First-principles data

| compound | system | theory | remark | result |
|---|---|---|---|---|
| SiO2(101) (α-cristobalite, single SiOH: 4.9 nm⁻²) | O atom (in C2H6O2Si; bonded to C and Si; accepting an H bond from O; one of 2 alike) of the adsorbed product of the step O-Si(nPr)(OMe)2* + H → O-Si(OMe)2* + C3H8 (earlier: Si(nPr)(OMe)3 binds at O-H and loses OMe as MeOH), coverage 0.61 per nm² | r2SCAN ΔSCF on r2SCAN+rVV10 geometries | its lab check passed, but had no case like this; the product may have lower forms | O 1s BE (vs. E_vac of the adsorbate-free surface, one-point calibration to experiment) 538.47 eV; O 1s chemical shift referenced to the substrate's own O 1s line 0.50 eV; initial-state contribution to the O 1s core-level shift relative to the substrate peak 0.61 eV; final-state contribution to the O 1s core-level shift relative to the substrate peak -0.11 eV |
| bare (-111) surface of monoclinic ZrO2 | surface O atom (bonded to 3 Zr, and to Hf of the adsorbate; 0.5 Å below the adsorbate-free surface's top heavy atom) beside the adsorbed product of the step Hf(NEtMe)4 → Hf(NEtMe)3* + NEtMe*, coverage 0.75 per nm² | HSE06 ΔSCF on r2SCAN+rVV10 geometries | its lab check passed, but had no case like this; the product may have lower forms | O 1s BE (vs. E_vac of the adsorbate-free surface, one-point calibration to experiment) 535.04 eV; O 1s chemical shift referenced to the substrate's own O 1s line -0.14 eV |